DFT results

Pd2Si/AlN(0001) stack / r2SCAN / areal energy density of the interface: 2.21 J/m2
SrPd2(110) on AlGaAs2(112) [zincblende (110)] / r2SCAN+rVV10 (remark: this method failed a lab check: work of separation) / work of interfacial separation: 1.77 J/m2
β-Al0.25Ga1.75O3/β-AlGaO3 on β-Ga2O3(001) / a dielectric-dependent hybrid+SOC (remark: this method failed a lab check: barrier for holes) / VBO (first layer − the second layer): 0.093 eV
As in place of Si at the interface of NiSi(212) on Si(001), 1.69×10¹⁴ per cm² / HSE06 (remark: a nearly equal site gives another shift; an idealized interface; the same calculation in r2SCAN failed its lab check) / change in electron barrier height upon doping: -0.37 eV
P63/mmc LiNbO2(0001) on Pca21 HfO2(210) / r2SCAN+rVV10 with HSE06 band edges / VBO (film − the substrate): 3.78 eV / CBO (film − the substrate): 0.10 eV
interface of In0.3125Al0.375Ga0.3125Sb with Ga0.125In0.875As (substrate: GaSb(110)) / HSE06+SOC / CBO (second layer − the first layer): -1.209 eV / VBO (first layer − the second layer): 0.562 eV / calculated band gap Eg of the first layer: 0.824 eV / calculated band gap Eg of the second layer: 0.177 eV
NdSe(100) on cubic CdS(100) / r2SCAN+rVV10 / shortest film–substrate distance: 2.74 Å / interface dipole barrier: -3.71 eV
largely disordered BaHf electrode on amorphous HfO2, with 7 interfacial O atoms per nm² / r2SCAN with HSE06 band edges (remark: a learned potential made the glass; doubtful) / barrier height ΦBp: 4.543 eV
ThSe(100)/RuSi(100) Schottky contact / r2SCAN+rVV10 with HSE06 band edges (remark: this method failed a lab check: a barrier's change between two metals on one substrate) / barrier height ΦBn: 0.42 eV / barrier height ΦBp: 0.28 eV
cubic LaAlO3(110) on ZnSnF6(01-12) / r2SCAN+rVV10 / work of interfacial separation: 1.41 J/m2 / shortest film–substrate distance: 1.89 Å / interface dipole barrier: -1.52 eV
interface of β-Ga1.5Al0.5O3 with β-Al0.25In0.25Ga1.5O3 (substrate: β-Ga2O3(−201)) / a dielectric-dependent hybrid+SOC / CBO (second layer − the first layer): -0.257 eV / calculated band gap Eg of the first layer: 5.409 eV / calculated band gap Eg of the second layer: 5.051 eV
PdSn3/CdTe(001) stack / r2SCAN with HSE06 band edges (remark: this method failed its lab check) / barrier height ΦBn: 0.29 eV / barrier height ΦBp: 0.96 eV
Im-3m Nb(110) on P21/m HfS3(001) / r2SCAN+rVV10 (remark: this method failed a lab check: work of separation) / work of interfacial separation: 3.45 J/m2
crystalline HfTaN2 electrode on amorphous HfO2, with 4.5 interfacial O atoms per nm² / r2SCAN (remark: a learned potential made the glass; this method failed its lab check) / effective work function (EWF): 4.239 eV
ScGa2/CdS(0001) stack / r2SCAN with HSE06 band edges (remark: this method failed its lab check) / barrier height ΦBn: -0.35 eV / barrier height ΦBp: 2.51 eV
HfSSe on WSi2N4 / r2SCAN+rVV10 with HSE06 band edges / CBO (top layer − the bottom layer): -1.847 eV
crystalline MoW electrode on amorphous HfO2, with 7 interfacial O atoms per nm² / r2SCAN with HSE06 band edges (remark: a learned potential made the glass; doubtful) / barrier height ΦBp: 3.786 eV
Sb_Ge substitutional impurity at the NiGe(212)∥Ge(001) interface, 1.55 × 10¹⁴ atoms per square centimeter / HSE06 (remark: an idealized interface; the same calculation in r2SCAN failed its lab check) / electron SBH: 0.48 eV / valence-band Schottky barrier: 0.26 eV
WSi2(001) on MgAl2O4(110) / r2SCAN+rVV10 / shortest film–substrate distance: 1.68 Å / interface dipole barrier: 0.31 eV
tetragonal MoO2(001) on LaVO4(001) / r2SCAN+rVV10 / shortest film–substrate distance: 1.76 Å / interface dipole barrier: 0.62 eV
crystalline Hf3Ti electrode on amorphous HfSiO4, with 7 interfacial O atoms per nm² / r2SCAN (remark: a learned potential made the glass) / separated-electrode WF: 3.970 eV / unrelaxed work of adhesion: 1.536 J/m2
crystalline Zr3AlN4 electrode on amorphous Al2O3 / r2SCAN (remark: a learned potential made the glass) / separated-electrode WF: 4.645 eV / unrelaxed work of adhesion: 1.986 J/m2
Ge(110)/AlInAs2(100) [zincblende (110)] heterojunction / r2SCAN+rVV10 with dielectric-dependent hybrid r2SCAN band edges (remark: not checked against measurements) / VBO (film − the substrate): 0.84 eV / CBO (film − the substrate): -0.14 eV
Sr3SiO5(110) on rhombohedral MoS2(0001) / r2SCAN+rVV10 / work of interfacial separation: 0.39 J/m2 / shortest film–substrate distance: 2.83 Å / interface dipole barrier: -0.85 eV